- MgPb4Se5 (R3m): PET-MAD-S 1.6 (machine-learned potential) volume 36 Å³ per atom
- CaPdAu (Imma): GGA-PBEsol lowest optical phonon at the zone centre (negative if imaginary) 58.49 cm⁻¹, electron-phonon coupling constant λ 0.147, electrons' mean free path at 300 K 19.75 nm
- BaRhGa (P4/nmm): HSE density of states within about 0.2 eV of the Fermi level 0.227 states/eV per atom, shear modulus (Hill average) 17.99 GPa, Young's modulus (Hill average) 42.51 GPa, elastic constant C11 92.71 GPa, elastic constant C12 30.65 GPa, elastic constant C13 8.59 GPa
- Mo4ZnC2P (P-6m2): GGA-PBEsol volume 13 Å³ per atom
- V2NbSi2 (P4/mbm): LDA density of states within about 0.2 eV of the Fermi level 0.855 states/eV per atom
- TaCuAl (Imma): GGA-PBEsol formation energy -0.3 eV per atom
- PdNiGeSi (Pmc2₁): HISS volume 14 Å³ per atom
- Rb₂LiAlF₆ (P3̄m1), (112̄0)-plane biaxial strain: -2%: GGA-PBEsol volume 14 Å³ per atom
- V2AlC (R-3m), on the lattice of Ti2AlC: HSE calculated band gap 0.0 eV [observed: unstrained V2AlC (MAX phase): band gap 0 eV (metallic, no gap)]
- YPdP (P6₃/mmc): HISS calculated band gap 0.0 eV
- Cs₂CdCl₃I (I4mm): PET-MAD-S 1.6 (machine-learned potential) formation energy -1.8 eV per atom
- MoNi₂ (Fd3̄m): HSE (remark: doubtful: a missing or small moment may come from starting with too little spin, or none) bulk modulus 266 GPa
- Pt₂Pd₃ (I4/mmm), (110)-plane biaxial strain: +0.5%: EAM (force field) energy relative to the unstrained cell 0.452 meV/atom, mean in-plane stress, positive in tension 0.971 GPa
- Sn4TiS4Se6 (P3m1), +0.75% biaxial strain in the (0001) plane: rVV10 volume 25 Å³ per atom
- V₂NiCu (P4/mmm): GGA-PBEsol lowest optical phonon at the zone centre (negative if imaginary) 146.1 cm⁻¹, resistivity from phonons at 300 K (in the basal plane) 16.13 μΩ cm, resistivity from phonons at 300 K (along c) 22.99 μΩ cm, electron-phonon coupling constant λ 0.548, electrons' mean free path at 300 K 4.327 nm
- ZrHf₂O₆ (Cm): GGA-PBEsol mean electron effective mass 2.12 electron masses